| Crystal | Symmetry | Case | Theory | Density of states within about 0.4 eV of the Fermi level [states/eV per atom] |
|---|---|---|---|---|
| IrOTi3 | Cmcm | substitutional Pb impurity at the Ir site, 1 in 6 | HSE12+SOC | 0.395 |